Simulation summary

Compound	Symmetry	Method	D_calc [g/cm^3]	Decomposition energy ΔEd (compound minus competing phases) [meV per atom]	Crystal binding energy relative to isolated atoms [eV per atom]
KYC3	Pmmn	r²SCAN	2.95	113	5.71